First-principles data

| crystal | symmetry | system | functional | calculated lowest direct band-gap energy E_dir [eV] |
|---|---|---|---|---|
| CsNaH2I4 | I422 | - | vdW-DF-cx | 3.200 |
| Sr2AuO2Br | R-3m | same cell size and shape as Sr2AuO2Cl | HSE06 | 3.648 |
| BeZnTe2 | R3m | - | r2SCAN0 | 3.988 |
| KAg3SnSe4 | P-43m | - | GW (G₀W₀@HSE06) | 2.493 |